First-principles data

[HSE06] Cd₃Se₂Te(100) surface (No. 44), film 13.2 angstroms in thickness: nearest-neighbor distance averaged over all atoms = 2.653 Å, z_max − z_min of the slab's atomic positions = 11.82 Å, minimum nearest-neighbour distance = 2.587 Å
[r2SCAN] TaNb₂Si₂ (tantalum niobium silicide) (No. 127), (100) surface plane, film 13.4 angstroms in thickness: nearest-neighbor distance averaged over all atoms = 2.530 Å, z_max − z_min of the slab's atomic positions = 11.93 Å, minimum nearest-neighbour distance = 2.415 Å
[r2SCAN] intermetallic MoPt₂(110) surface (No. 71), film 13.5 angstroms in thickness: nearest-neighbor distance averaged over all atoms = 2.648 Å, z_max − z_min of the slab's atomic positions = 11.33 Å, minimum nearest-neighbour distance = 2.524 Å
[PBEsol] HgTl₂SiTe₄(001) surface (No. 121), film 10.5 angstroms in thickness: nearest-neighbor distance averaged over all atoms = 2.787 Å, z_max − z_min of the slab's atomic positions = 9.406 Å, minimum nearest-neighbour distance = 2.483 Å
[HSE06] ordered Cd₀.₅Zn₀.₅S(100) surface (No. 115), film 13.8 angstroms in thickness: nearest-neighbor distance averaged over all atoms = 2.397 Å, z_max − z_min of the slab's atomic positions = 12.48 Å, minimum nearest-neighbour distance = 2.287 Å
[r2SCAN] ordered ScSe₀.₈S₀.₂(010) surface (No. 71), film 10.7 angstroms in thickness: nearest-neighbor distance averaged over all atoms = 2.661 Å, z_max − z_min of the slab's atomic positions = 8.832 Å, minimum nearest-neighbour distance = 2.549 Å
[r2SCAN] tetragonal GeP (I4mm), (110) surface, 5.0 Å film: nearest-neighbor distance averaged over all atoms = 2.419 Å, z_max − z_min of the slab's atomic positions = 2.805 Å, minimum nearest-neighbour distance = 2.419 Å
[r2SCAN] Ti5NbCo6 (Immm), (001) surface, 11.7 Å film: nearest-neighbor distance averaged over all atoms = 2.486 Å, z_max − z_min of the slab's atomic positions = 10.24 Å, minimum nearest-neighbour distance = 2.361 Å
[PBEsol] Fe3Ge2 (R-3m), (10-11) surface, 16.7 Å film: nearest-neighbor distance averaged over all atoms = 2.418 Å, z_max − z_min of the slab's atomic positions = 15.82 Å, minimum nearest-neighbour distance = 2.347 Å
[HSE06] ordered Cd₀.₂₅Zn₀.₇₅Se₀.₅Te₀.₅(010) surface (No. 8), film 8.4 angstroms in thickness: nearest-neighbor distance averaged over all atoms = 2.495 Å, z_max − z_min of the slab's atomic positions = 7.175 Å, minimum nearest-neighbour distance = 2.382 Å
[HSE06] CsAuF₆ (cesium gold fluoride) (No. 166), (112̄0) surface plane, film 12.1 angstroms in thickness: nearest-neighbor distance averaged over all atoms = 2.053 Å, z_max − z_min of the slab's atomic positions = 10.83 Å, minimum nearest-neighbour distance = 1.888 Å
[r2SCAN] Hf2WGa2 (P4/mbm), (100) surface, 3.4 Å film: nearest-neighbor distance averaged over all atoms = 2.720 Å, z_max − z_min of the slab's atomic positions = 2.216 Å, minimum nearest-neighbour distance = 2.706 Å
[r2SCAN] Ba2TaO4 (I4/mmm), (001) surface, 6.6 Å film: nearest-neighbor distance averaged over all atoms = 2.251 Å, z_max − z_min of the slab's atomic positions = 4.103 Å, minimum nearest-neighbour distance = 1.964 Å
[HSE06] Pb3Sn2S5 (C2/m), (100) surface, 10.6 Å film: nearest-neighbor distance averaged over all atoms = 2.671 Å, z_max − z_min of the slab's atomic positions = 10.26 Å, minimum nearest-neighbour distance = 2.497 Å
[r2SCAN] Pd2Ni3 (R-3m), (10-11) surface, 6.8 Å film: nearest-neighbor distance averaged over all atoms = 2.447 Å, z_max − z_min of the slab's atomic positions = 5.600 Å, minimum nearest-neighbour distance = 2.383 Å
[r2SCAN] intermetallic NbW₂Mo₃(010) surface (No. 65), film 14.2 angstroms in thickness: nearest-neighbor distance averaged over all atoms = 2.688 Å, z_max − z_min of the slab's atomic positions = 12.41 Å, minimum nearest-neighbour distance = 2.624 Å
[r2SCAN] intermetallic Ti₃MoRh₂(110) surface (No. 123), film 8.8 angstroms in thickness: nearest-neighbor distance averaged over all atoms = 2.596 Å, z_max − z_min of the slab's atomic positions = 6.671 Å, minimum nearest-neighbour distance = 2.491 Å
[r2SCAN] intermetallic InAu₃Sn(100) surface (No. 59), film 11.1 angstroms in thickness: nearest-neighbor distance averaged over all atoms = 2.781 Å, z_max − z_min of the slab's atomic positions = 10.19 Å, minimum nearest-neighbour distance = 2.744 Å
[r2SCAN] TiMoN (titanium molybdenum nitride) (No. 109), (110) surface plane, film 7.4 angstroms in thickness: nearest-neighbor distance averaged over all atoms = 1.988 Å, z_max − z_min of the slab's atomic positions = 6.032 Å, minimum nearest-neighbour distance = 1.852 Å
[PBEsol] TiRu2Si, (110) film, about 15 Å thick, with Pb for the outermost Si: nearest-neighbor distance averaged over all atoms = 2.542 Å, thickness between the outermost atoms = 14.04 Å, nearest-neighbor distance between a substituted site and the rest of the film = 2.723 Å
[PBEsol] intermetallic LaCu₂, slab model of the (110) surface, approximately 13 Å thick, with Ag on the outermost Cu sites: nearest-neighbor distance averaged over all atoms = 2.622 Å, thickness between the outermost atoms = 11.60 Å, nearest-neighbor distance between a substituted site and the rest of the film = 2.533 Å
[r2SCAN] Hf4CN (Cmmm), (010) surface, 3.8 Å film: nearest-neighbor distance averaged over all atoms = 2.208 Å, z_max − z_min of the slab's atomic positions = 2.902 Å, minimum nearest-neighbour distance = 2.195 Å
[HSE06] CaC4O4 (I41/amd), (110) surface, 9.7 Å film: nearest-neighbor distance averaged over all atoms = 1.352 Å, z_max − z_min of the slab's atomic positions = 9.087 Å, minimum nearest-neighbour distance = 1.202 Å
[r2SCAN] Ni3Ga2Al (P4/mmm), (110) surface, 6.1 Å film: nearest-neighbor distance averaged over all atoms = 2.439 Å, z_max − z_min of the slab's atomic positions = 4.410 Å, minimum nearest-neighbour distance = 2.381 Å
[r2SCAN] intermetallic V₉W(010) surface (No. 11), film 8.4 angstroms in thickness: nearest-neighbor distance averaged over all atoms = 2.472 Å, z_max − z_min of the slab's atomic positions = 6.265 Å, minimum nearest-neighbour distance = 2.449 Å
[PBEsol] AmP (Fm-3m), (110) surface, 10.0 Å film: nearest-neighbor distance averaged over all atoms = 2.752 Å, z_max − z_min of the slab's atomic positions = 7.851 Å, minimum nearest-neighbour distance = 2.722 Å
[r2SCAN] Sr₂AsCl(112̄0) surface (No. 166), film 11.1 angstroms in thickness: nearest-neighbor distance averaged over all atoms = 3.007 Å, z_max − z_min of the slab's atomic positions = 9.209 Å, minimum nearest-neighbour distance = 2.967 Å
[r2SCAN] Pb5SnS4Se2 (P-3m1), (10-10) surface, 10.9 Å film: nearest-neighbor distance averaged over all atoms = 2.786 Å, z_max − z_min of the slab's atomic positions = 10.06 Å, minimum nearest-neighbour distance = 2.654 Å
[r2SCAN] IrBiS (Pca21), (100) surface, 12.3 Å film: nearest-neighbor distance averaged over all atoms = 2.447 Å, z_max − z_min of the slab's atomic positions = 11.06 Å, minimum nearest-neighbour distance = 2.262 Å
[r2SCAN] stannite CdCu₂GeSe₄(100) surface, film 14.3 angstroms in thickness: nearest-neighbor distance averaged over all atoms = 2.387 Å, z_max − z_min of the slab's atomic positions = 14.57 Å, minimum nearest-neighbour distance = 2.248 Å
[r2SCAN] ordered Cd₀.₂₅Hg₀.₇₅Te(112̄0) surface (No. 160), film 9.2 angstroms in thickness: nearest-neighbor distance averaged over all atoms = 2.772 Å, z_max − z_min of the slab's atomic positions = 7.564 Å, minimum nearest-neighbour distance = 2.757 Å
[r2SCAN] La2Sc2Ge2N (I4/mmm), (100) surface, 4.4 Å film: nearest-neighbor distance averaged over all atoms = 2.481 Å, z_max − z_min of the slab's atomic positions = 2.473 Å, minimum nearest-neighbour distance = 2.123 Å